{"formula": "diamond cubic Si", "sg": "Fd-3m", "case": "nearest-neighbor N_i–Ge_Si pair, charge 0, spin 1/2, about Cs symmetry, nucleus: Si with 1 N at 1.76 Å, 2 Si at 2.33 Å and 1 Ge at 2.49 Å, 3.0 Å from the atom with the most spin", "xc": "HSE06", "remark": "the isotropic part lacks core polarization", "smallest-magnitude principal value of the ²⁹Si hyperfine tensor [MHz]": -52.0, "median-magnitude eigenvalue of A(²⁹Si) [MHz]": -52.9, "silicon-29 hyperfine interaction along the principal axis of strongest coupling [MHz]": -56.9}